Simulation summary

compound, symmetry, system, method, median free path (heat carriers) [nm], median speed (heat carriers) [km/s], median lifetime (heat carriers) [ps]
HgB4O7, Pmn21, at 300 K, DFT (r2SCAN), 7.1, 2.8, 2.3